First-principles data

Task: estimate the r²SCAN+rVV10 result for Fr4BrCl3 (space group Cmmm).
Answer: mean electron effective mass 0.36 electron masses

Q: What does r²SCAN+rVV10 give for C₁₂H₁₆O₄ (space group P1̄)?
A: The mean electron effective mass is 2.80 electron masses.

Task: estimate the r²SCAN+U+rVV10 result for Br6 Cl2 Na6 Ni1 (space group Fm3̄m).
Answer: mean electron effective mass 5.50 electron masses

Q: What does r2SCAN give for Bi6 Mo1 O18 Ti3 (space group P1)?
A: The mean electron effective mass is 2.70 electron masses.

Q: What does r²SCAN+rVV10 give for Ag1 Bi1 S4 Sn1 (space group Imma)?
A: The mean electron effective mass is 0.31 electron masses.

Task: estimate the r²SCAN+U result for Ca1 Mn3 O12 Sn4 (space group Im3̄).
Answer: mean electron effective mass 0.30 electron masses

Task: estimate the r²SCAN+rVV10 result for Ca1 Cs2 Eu1 Sb2 (space group P4̄m2).
Answer: mean electron effective mass 0.54 electron masses

Q: What does r²SCAN+rVV10 give for Br3 Cl1 Pd1 Rb2 (space group Amm2)?
A: The mean electron effective mass is 0.94 electron masses.

Q: What does r²SCAN+rVV10 give for C₆H₈AgIN₂ (space group P1̄)?
A: The mean electron effective mass is 2.40 electron masses.

Task: estimate the r²SCAN+rVV10 result for Br2 Nb1 S1 Se1 (space group P1̄).
Answer: mean electron effective mass 1.80 electron masses

Q: What does r²SCAN+rVV10 give for C₁₉H₁₁NO₂ (space group Pc)?
A: The mean electron effective mass is 12.00 electron masses.

Q: What does r²SCAN+U give for La1 Mn1 O6 Sn1 Sr1 (space group P1)?
A: The mean electron effective mass is 1.40 electron masses.

Q: What does r²SCAN+rVV10 give for K2 Se3 Ti1 (space group C2/c)?
A: The mean electron effective mass is 1.30 electron masses.

Task: estimate the r2SCAN result for As4 Ba2 Li4 Sr1 (space group Immm).
Answer: mean electron effective mass 0.47 electron masses

Task: estimate the r2SCAN result for bixbyite Al2O3 (space group Ia-3).
Answer: mean electron effective mass 0.40 electron masses

Q: What does r²SCAN+U+rVV10 give for Cl8 Mn1 Tl2 U1 (space group P2/m)?
A: The mean electron effective mass is 12.00 electron masses.